Simulation summary

θ-Al2O3, oxygen divacancy, S = 1/2 center of charge +1 and roughly C1 symmetry, on one O site coordinated by 3 Al at 1.83 Å on average and another by 3 Al at 1.79 Å on average by r²SCAN on HSE06 geometries (remark: this charge is never the stable one) → total net spin on aluminum atoms 0.71 electrons, total net spin on oxygen atoms 0.29 electrons